Ga hopping along Si⁰-Si²⁺-O at a Si(001)/SiO2 interface, model B (entry 34: Si-Si 2.34 Å, Si-O-Si 145°) by HSE06 -> formation energy E_f relative to the atom in bulk crystalline Si 2.43 eV, reaction energy ΔE for the diffusion step -0.02 eV, diffusion barrier 0.72 eV
Si hopping along Si⁰-Si²⁺-O at a Si(001)/SiO2 interface, model A (entry 7: Si-Si 2.40 Å, Si-O-Si 136°) by HSE06 (VASP, on a learned potential's structure, mesh: 2) -> formation energy E_f relative to the atom in bulk crystalline Si 3.31 eV
arsenic jump along Si(IV)-O-Si(IV) in amorphous SiO2 model A (across bridge 1, Si-O-Si bond angle of 119°) by HSE06 -> formation energy E_f relative to the atom in bulk crystalline Si 3.38 eV
Ge hopping along Si⁰-Si³⁺-O at a Si(110)/SiO2 interface, model D (entry 12: Si-Si 2.36 Å, Si-O-Si 127°) by HSE06 -> formation energy E_f relative to the atom in bulk crystalline Si 2.16 eV, reaction energy ΔE for the diffusion step 3.84 eV, diffusion barrier 3.93 eV
Sb migration along the Si⁰-Si³⁺-O path at the Si(111)/SiO2 interface (model B, entry 13, Si-Si bond length 2.38 Å, Si-O-Si bond angle 130°) by HSE06 -> formation energy E_f relative to the atom in bulk crystalline Si 1.32 eV, reaction energy ΔE for the diffusion step 3.71 eV, diffusion barrier 4.80 eV
O-to-O hopping of phosphorus across Si⁴⁺ in glassy SiO2 (model A, around site 100, ∠SiOSi = 144° and 140°) by HSE06 -> formation energy E_f relative to the atom in bulk crystalline Si 3.84 eV
O diffusion via O-Si⁴⁺-O around site 80 in model D of amorphous SiO2 (Si-O-Si bond angles of 128° and 124°) by HSE06 -> formation energy E_f relative to the atom in bulk crystalline Si 4.17 eV
S hopping along O-Si⁴⁺-S(for O) in amorphous SiO2, model A (around 79: Si-O-Si 137° and 138°) by r2SCAN (VASP, on a learned potential's structure, mesh: 2) -> formation energy E_f relative to the atom in bulk crystalline Si 1.12 eV
Si⁰–Si²⁺–O migration pathway for boron at the interface of (001)-oriented silicon with SiO2 (model B, entry 34: Si–Si = 2.34 Å, Si–O–Si = 145°) by r2SCAN (VASP, on a learned potential's structure, repeats: 2x2x1) -> formation energy E_f relative to the atom in bulk crystalline Si 1.78 eV
S jump along Ge–Si⁺–O (substitutional Ge at the Si⁰ site) at the model C Si(110)–SiO2 interface (entry 45: Si–Si = 2.39 Å, Si–O–Si = 141°) by HSE06 -> formation energy E_f relative to the atom in bulk crystalline Si -0.58 eV, reaction energy ΔE for the diffusion step 1.34 eV, diffusion barrier 1.72 eV